Calculated properties

crystal & symmetry & method & formation energy [eV per atom] \\
\hline
CaAu2SiSe4 & I222, no. 23 & PBEsol & -0.62 \\